First-principles data

Within r2SCAN meta-GGA, FLi (Fm-3m) (in shear on (001) along [110], other stresses relaxed) is found to have a strain along the plane normal under 1.4% shear of 0.0 %, a strain along the plane normal under 3.5% shear of 0.1 %, a strain along the plane normal under 7% shear of 0.4 %, a strain along the plane normal under 10.5% shear of 1.0 %, a strain along the plane normal under 14% shear of 1.8 % and a strain along the plane normal under 17.5% shear of 3.0 %.

the elementary step Si2Cl6* → SiCl2SiCl3* + Cl* on the Ni/Si-terminated NiSi(111) surface precovered by 0.6 iPr-dad nm⁻² (1.54 nm² cell, iPr-dad: 1,4-diisopropyl-1,4-diazabutadiene) was studied in harmonic transition-state theory on RPBE//rev-vdW-DF2 (remark: may be too fast, as any rise to the separated fragments isn't counted), where its base-10 logarithm of the reaction probability per incident gas molecule at 300 °C, if not blocked by the layer equals -17.6.

Sr on La's site next to Y on La's site in hexagonal La2O3 (P-3m1) (charge 0, spin 1/2, about C1 symmetry, nucleus: La with 7 O at 2.36 to 2.73 Å, 2.66 Å from the atom with the most spin) was studied in HSE06 hybrid DFT (remark: a lower, rearranged state exists; the isotropic part lacks core polarization), where its ¹³⁹La isotropic hyperfine coupling constant equals -15.2 MHz and its ¹³⁹La dipolar hyperfine term A_dip (A∥ = A_iso + 2A_dip) equals -1.04 MHz.

An O atom (neighbours Ga at 1.81 Å (which has 4 O), In at 2.08 Å (5 O), In at 2.26 Å (5 O); 2.54 Å from the defect) at an O vacancy (charge 0; the missing O was bonded to 2 In and 1 Ga; nearest metals Ga at 1.5 Å, In at 1.8 Å, In at 2.3 Å, Ga at 3.4 Å and Ga at 3.4 Å) in amorphous In-Ga-O with In:Ga = 1:2 was studied in r²SCAN with half a core hole (remark: such values missed their lab check; a learned potential made the glass), where its O K-edge absorption onset shift relative to the same atom without the defect equals -0.55 eV and its O K-edge XANES centroid shift (same atom, with defect minus without) equals -0.35 eV.

A Pt-for-Al substitution in corundum (Al2O3) (charge -1, spin 1, about C3 symmetry, nucleus: Al with 6 O at 1.81 to 1.99 Å, 3.59 Å from the atom with the most spin, mean of 3 alike) was studied in HSE06 hybrid DFT (remark: the isotropic part lacks core polarization), where its isotropic hyperfine parameter a for ²⁷Al equals 1.45 MHz and its ²⁷Al anisotropic hyperfine constant b (A∥ = a + 2b) equals 0.48 MHz.

Within r²SCAN+rVV10//rev-vdW-DF2, the reaction CHNC(CH3)NCH* → CHNC(CH3)NC* + H* on Al/Ru-terminated RuAl(110) (remark: the same calculation in rev-vdW-DF2 missed its lab check; the slab's lower magnetic state isn't used) is found to have a reaction barrier measured from the adsorbed reactant of 0.34 eV.

The etch step ClF3(g) → ClF2 (on 1 As and 1 In) + F (on 1 In) (ClF3 breaking its Cl-F bond) on bare InAs(110) (1.57 nm² cell) was studied in HSE06-D3(BJ)//r²SCAN+rVV10 (remark: its k-points omit Γ, so the gap may be too wide), where its computed thin-slab bandgap (before the etch step, surface states included) equals 1.99 eV, its highest occupied level of the slab relative to the vacuum level before reaction equals -5.54 eV, its LUMO level of the slab before the etch step (E_vac = 0) equals -3.55 eV and its computed HOMO–LUMO gap of the thin slab with the reaction products adsorbed, including surface states equals 1.35 eV.

Within PBEsol ΔSCF on r²SCAN+rVV10 geometries, a surface O atom (bonded to 2 Hf, and to C of the adsorbate; 0.1 Å below the adsorbate-free surface's top heavy atom) beside intact adsorbed hexafluoroacetylacetone (enol) on fluorinated m-HfO2(001) with 7.6 bridging F/nm² (coverage 0.95 per nm²) (remark: its lab check passed, but had no case like this; one of several forms of this termination; the surface is metastable, as it has a lower form; at best metastable, as a reacted form is lower) is found to have a binding energy E_b of the oxygen 1s level with respect to the vacuum level of the surface without adsorbates (calibrated to one measured line) of 537.97 eV and an O 1s relative binding energy (substrate line set to zero) of 1.46 eV.